First-principles data

At the DFT-r2SCAN level, CaPd12Bi3 (P4/mmm) shows a Bader volume averaged over Ca sites of 11.4 Å^3, a Bader volume averaged over Pd sites of 17.3 Å^3 and a Bader volume averaged over Bi sites of 18.6 Å^3.
At the DFT-r2SCAN level, HfCu4Au (F-43m) shows a volume per atom of 14 Å³ per atom.
According to DFT-r2SCAN, orthorhombic Lu2TiO5 (Pnma, #62) has a slope of E_g versus pressure of 3.9 meV/GPa, a computed V(dE_g/dV) of -0.60 eV, a computed dE_g^dir/d ln V of -0.36 eV and a bulk modulus B of 156 GPa.
At the r2SCAN shifted to the HSE06 gap level, BaAg2GeS4 (I-42m) shows a real part of the refractive index at 589 nm with the electric field perpendicular to c of 2.63 and a n_c(589 nm) of 2.41.
According to DFT-r2SCAN, La2NiIrB2N2 (P-4m2) has a Bader volume averaged over La sites of 18.8 Å^3, a Bader volume averaged over Ni sites of 11.7 Å^3, a Bader volume averaged over Ir sites of 18.4 Å^3, a Bader volume averaged over B sites of 5.7 Å^3 and a Bader volume averaged over N sites of 14.4 Å^3.
At the DFT-r2SCAN level, triclinic Pd8AuSi2 (P1, #1) shows a N(E_F) of 0.40 per eV per atom.
According to r2SCAN shifted to the HSE06 gap, monoclinic Ba2Cu2Cd2S5 (C2/m, #12) has a computed absorption threshold measured from the band-gap energy of 0.14 eV, a direct absorption onset at α = 10 μm⁻¹ of 3.56 eV, an optical absorption coefficient for vertical transitions at a wavelength of 589 nm of 0.00 per μm and a theoretical maximum power conversion efficiency of a 0.5 μm thick solar cell from direct absorption of 15.3 %.
At the DFT-r2SCAN level, cubic ScZrRhIr (F-43m, #216) shows a 5d-projected electron count per Ir site in the occupied bands of 8.0 and an occupied Ir 5d band centre relative to E_F of -3.46 eV.